When the third transition state in the aqueous cleavage of the Si-N bond of Si(NHSiH3)2F-NHSiH3 (a cluster model of silicon nitride) by HF with H3PO4 (3 further explicit waters, etchant at 1 mol/L, its parts already together, associative path; at this point: Si-O forms) is calculated with B3LYP-D4/C-PCM, the Si-N distance (bond to the leaving group) is 1.872 Å, the magnitude of the imaginary frequency is 76 cm-1, the Si-O distance (forming bond) is 2.812 Å and the angle between the forming bond and the bond to the leaving group is 75 degrees.
We ran r²SCAN with half a core hole on an O atom (neighbours Ga at 1.86 Å (which has 4 O), Ga at 1.90 Å (4 O), In at 2.18 Å (5 O); 2.46 Å from the defect) at an O vacancy (charge 0; the missing O was bonded to 3 In; nearest metals In at 1.6 Å, In at 2.0 Å, In at 2.2 Å, Ga at 3.0 Å and Zn at 3.2 Å) in amorphous oxide with a metal composition of In:Ga:Zn = 4:2:3 (spectral broadening 1 eV, measured ZnO peak used as the energy calibration standard) (remark: such values missed their lab check; a learned potential made the glass) and found that its onset of the O K-edge absorption (where the cross-section reaches 0.25 Mb) is 531.85 eV, its centroid of the O K-edge absorption (over 528 to 548 eV) is 538.97 eV, its peak energy of the O K-edge absorption (1st of 3 peaks) is 536.1 eV, its peak energy of the O K-edge absorption (2nd of 3 peaks) is 537.8 eV and its peak energy of the O K-edge absorption (3rd of 3 peaks) is 547.1 eV.
When an O atom (bonded to 2 In and 2 Zn at 2.00 to 2.21 Å) in amorphous In-Ga-Zn oxide (In:Ga:Zn = 5:1:6) (defect-free, quenched sample 4) is calculated with LAK on r²SCAN geometries (remark: such values missed their lab check; a learned potential made the glass; the sign means little, as η is near 1), the quadrupole coupling C_Q of ¹⁷O is -2.15 MHz.
When the aqueous SiH$_{2}$F-GeH$_{3}$ + F⁻ reaction (Si–Ge cleavage, SiGe cluster model) (microsolvated by 3 extra waters, 1 mol/L etchant, associative route) is calculated with DLPNO-CCSD(T)/CBS//B3LYP-D4 plus ωB97M-V/SMD solvation (remark: this method missed its lab check; ωB97M-V's barriers for Ge and SiGe are far above those from measured etch rates), the Gibbs energy barrier at 25 °C (largest rise from the reactants or any minimum reached first) is 53.0 kJ/mol and the log10 of the Eyring rate per bond in s⁻¹ (25 °C, 1 mol/L of etchant) is 3.5.